Simulation summary

HSE06 ΔSCF on r²SCAN+rVV10 geometries predicts that a surface Al atom (bonded to 3 N, and to C of the adsorbate; 0.2 Å above the adsorbate-free surface's top heavy atom) beside reacted SiMe4 (split into C3H9Si (on Al and N) and CH3 (on Al)) on pristine AlN (10-10) facet (coverage 1.08 × 10¹⁴ cm⁻²) (remark: its lab check passed, but had no case like this; its calibration, in a metal, may not carry over; other products may be lower) has an EB(Al 2p3/2) (adsorbate-free surface E_vac = 0, calibrated to one experimental line) of 77.74 eV.